First-principles data

Calculations on [Ga(C$_3$H$_4$N$_2$)$_2$(OH)(H$_2$O)$_3$]²⁺(aq) (octahedral, singlet, ligand bound by 2 ring N, protonated at ring N ×2; ligand, in any protonation state: imidazole) with ωB97M-V/SMD//B3LYP-D4 with no outer waters yield an intrinsic atomic orbital partial charge on gallium of 1.26 e, a mean intrinsic atomic orbital charge per imidazole ligand of 0.34 e, a mean IAO partial charge on the H₂O ligands of 0.21 e, a net IAO charge on coordinated hydroxide of -0.56 e and an intrinsic atomic orbital (IAO) charge of the most positive hydrogen of 0.442 e.